DFT results

## AlBaNaH6 (No. 216)
EV93 results
remark: doubtful
CBM effective mass: 0.47 m₀

## KLaTi2O6 (Imm2)
r²SCAN results
CBM effective mass: 0.91 m₀

## MgCdHg2Te4 (Cm)
MGGAC results
CBM effective mass: 0.11 m₀

## CdBe3STe3 (R3m)
MS0 results
CBM effective mass: 0.28 m₀

## TaCaNO2 (No. 99)
MS0 results
remark: doubtful
CBM effective mass: 0.61 m₀

## Sn2Cd3STe4 (R3m)
rMS-RPBEl results
remark: doubtful: the gap is so narrow that the bands may be inverted
CBM effective mass: 0.20 m₀

## GaSeF (No. 11)
LDA results
CBM effective mass: 0.36 m₀

## Ga4Al3P4As3 (R3m)
TASK results
remark: doubtful
CBM effective mass: 0.33 m₀

## KCs2I3 (No. 164)
MS0 results
CBM effective mass: 0.37 m₀

## AlGaScN3 (No. 107)
GGA-PBEsol results
remark: doubtful
CBM effective mass: 0.24 m₀

## SnMgSeO6 (No. 149)
v2-sregTM results
CBM effective mass: 0.34 m₀

## W2PbBaO8 (No. 119)
r²SCAN results
CBM effective mass: 1.26 m₀